DFT results

CH₂CHCH₂/CoSi(100) adsorption system (Co/Si-terminated, precovered with 15.4 Si atoms nm⁻²), in-plane cell area 1.17 nm² / rev-vdW-DF2 (remark: the surface itself rearranges; the layer rearranges into a higher form than its reference, and a lower one may exist) / Bader charge on the adsorbate (net) -1.78 e / work function shift upon adsorption -0.38 eV / highest harmonic wavenumber of the adsorbate 2962 1/cm
the reaction Al(C2H5)2F* → Al(C2H5)2* + F* on NiAl(110) / non-spin-polarized r²SCAN+rVV10//rev-vdW-DF2 (remark: the same calculation in rev-vdW-DF2 missed its lab check; these minima needn't be the lowest) / Ea,fwd (from the adjacent pre-TS minimum) 0.563 eV / reverse barrier from the local minimum just after the transition state 0.011 eV